According to DFT (PBE), HfCSi (Fdd2, no. 43) (at p = 1.5 GPa) has a volume of 13.9 Å³/atom.

At the PBE+U level, Mn3PbFe4O12 (Immm, no. 71) shows a largest spin moment on one atom of 4.250 μB.

At the DFT (PBEsol) level, Sn2CuAu (P-3m1, no. 164) shows a density of states within about 0.2 eV of the Fermi level of 0.325 states/eV per atom and a mean Fermi velocity of 11.52 10⁵ m/s.

At the PET-OMAD-S (machine-learned potential) level, In3BiO6 (R3, no. 146) (uniaxially strained by +1% along [11-20]) shows a volume of 13.6 Å³/atom.

According to DFT (PBE), PtSi (Pm-3m, no. 221) has a density of states within about 0.2 eV of the Fermi level of 0.353 states/eV per atom and a mean Fermi velocity of 9.181 10⁵ m/s.

According to DFT-LDA, TiMoN2 (Pmm2) (+2% biaxial strain in the (100) plane) (remark: doubtful) has a density of states within about 0.2 eV of the Fermi level of 0.106 states/eV per atom.

At the DFT (PBEsol) level, TiHfPb2O6 (P4/mmm, no. 123) (remark: without LO-TO splitting) shows a highest zone-center phonon of 751 cm-1.

According to SevenNet-0 (machine-learned potential), Al4YBN6 (P3m1, no. 156) has a formation energy of -1.09 eV/atom.

At the TASK level, zinc-blende ZnSe (F-43m) (+3% biaxial strain in the (111) plane) shows a theoretical smallest direct gap of 2.355 eV. In experiments on unstrained ZnSe (F-43m), the band gap is 2.58 eV (298 K, direct).

According to DFT (PBEsol), Rb2N2O3Se2S (Pm, no. 6) (+0.8% isotropic strain within the (001) plane) has a lattice constant a of 5.710 Å, a lattice constant b of 6.310 Å, a lattice constant c of 6.726 Å, a density of 3.012 g/cm³, a mean distance to the nearest neighbour of 1.769 Å and a shortest distance from N to its first shell of neighbours of 1.243 Å.

At the DFT (PBE) level, SiSn (P3m1, no. 156) (+2% isotropic strain within the (11-20) plane) shows a volume of 28.8 Å³/atom.

According to r2SCAN meta-GGA, Sn2KCl5 (I4/mcm, no. 140) has a density of 3.352 g/cm³, a mean distance to the nearest neighbour of 2.730 Å, a lattice constant a of 8.016 Å, a lattice constant c of 14.00 Å and a mean distance from the Cl site to its first shell of neighbours of 2.770 Å.